In experiments on SiC (phase not stated), the formation enthalpy is -15 kcal/mol (298 K).
Q: What does vdW-DF-cx give for 2H-silicon carbide (initialized in the wurtzite phase) (remark: doubtful: it includes the strain energy of another functional's geometry)?
A: The formation energy is -0.24 eV per atom.

Q: What does PET-MAD-S 1.6 (machine-learned potential) give for Pb3HfSn2S9 (lead hafnium tin sulfide) (Cmmm, no. 65)?
A: The formation energy is -0.58 eV per atom.

Q: What does SCAN give for Ba2MnNiO6 (barium manganese nickel oxide) (P4/mmm, no. 123) (remark: doubtful: it includes the strain energy of another functional's geometry)?
A: The formation energy is -2.13 eV per atom.

Task: estimate the PET-OMat-S (machine-learned potential) result for In2GaAl3As6 (indium gallium aluminum arsenide) (P3m1, no. 156).
Answer: formation energy -0.34 eV per atom

Q: What does PET-OMat-S (machine-learned potential) give for intermetallic FeRu (P4/nmm, no. 129)?
A: The formation energy is 0.11 eV per atom.

Measurements on AgBiSe2 (P-3m1) find a formation enthalpy of -94.1 kJ/mol (298 K, EMF).
Task: estimate the DFT-PBE result for silver bismuth selenide (I41/amd, no. 141) (remark: doubtful: it includes the strain energy of another functional's geometry).
Answer: formation energy -0.20 eV per atom

Q: What does LAK give for FeNiSi4 (iron nickel silicide) (P4/mmm, no. 123)?
A: The formation energy is -0.05 eV per atom.

Task: estimate the DFT-PBE result for Ir2Cu3Al3 (P-6m2).
Answer: formation energy -0.34 eV per atom

Task: estimate the PBE+U result for Ag3Fe2TaO6 (silver iron tantalum oxide) (C2/m, no. 12).
Answer: formation energy -1.52 eV per atom

Task: estimate the optB86b-vdW result for Nb4Se5Te3 (P3m1, no. 156) (remark: doubtful: it includes the strain energy of another functional's geometry).
Answer: formation energy -0.69 eV per atom

Task: estimate the DFT-PBE result for TlGaSeTe (P4/mbm, no. 127).
Answer: formation energy -0.46 eV per atom

Q: What does DFT-PBEsol give for Hf2NbTa2C5 (hafnium niobium tantalum carbide) (Imm2, no. 44) (remark: doubtful: it includes the strain energy of another functional's geometry)?
A: The formation energy is -0.83 eV per atom.